We ran a mean-field microkinetic model on r²SCAN+rVV10//rev-vdW-DF2 (worse than guessing on published processes) on thermal atomic layer deposition of cobalt on Co(0001) with cobalt acetylacetonate (Co(acac)2) followed by O2 and then CH3OH (doses: 10 Pa for 2 s then 100 Pa for 10 s then 100 Pa for 10 s, with 5 s purges, acac: acetylacetonate) (remark: this model missed its lab check; the model has no sink for the precursor's carbon, so any that stays limits growth; the precursor may be bound too weakly, as this method favours another spin; saturation is unsure, as dense layers rebuild the surface) and found that its ALD window start temperature (temperature scan 50 to 400 °C) is 175 °C. When the thermal Ru(chd)(CO)3/O3/H2 ALD process for Ru on Ru(10-15) (doses: 10 Pa for 2 s then 100 Pa for 10 s then 100 Pa for 10 s, with 5 s purges, chd: 1,3-cyclohexadiene) is calculated with a mean-field microkinetic model on RPBE//rev-vdW-DF2 (worse than guessing on published processes) (remark: this model missed its lab check; every site acts as a step edge in the model; the precursor already loosens a ligand as it lands; the model has no sink for the precursor's carbon, so any that stays limits growth; saturation is unsure, as dense layers rebuild the surface), the ALD window start temperature (temperature scan 50 to 400 °C) is 75 °C. We ran a mean-field microkinetic model on RPBE//rev-vdW-DF2 (worse than guessing on published processes) on thermal ALD of Pt on Pt(111) from Pt(CH2CHCH2)2, then O3, then H2 (doses: 10 Pa for 2 s then 100 Pa for 10 s then 100 Pa for 10 s, with 5 s purges) (remark: this model missed its lab check; the precursor already loosens a ligand as it lands; the model has no sink for the precursor's carbon, so any that stays limits growth) and found that its ALD window start temperature (temperature scan 50 to 400 °C) is 50 °C. We ran a mean-field microkinetic model on rev-vdW-DF2 (worse than guessing on published processes) on thermal ALD of Mo on Mo(111) from MoO2(acac)2, then O3, then H2 (doses: 10 Pa for 2 s then 100 Pa for 10 s then 100 Pa for 10 s, with 5 s purges, acac: acetylacetonate) (remark: this model missed its lab check; the precursor already loosens a ligand as it lands; the model has no sink for the precursor's carbon, so any that stays limits growth; a real surface may go on oxidising; saturation is unsure, as dense layers rebuild the surface; rests on which adsorbates are assumed to crowd each other; the precursor may go on decomposing, so the real window may end far lower; the film may be impure; by-products leave only because the model's crowding weakens their binding) and found that its ALD window start temperature (temperature scan 50 to 400 °C) is 400 °C.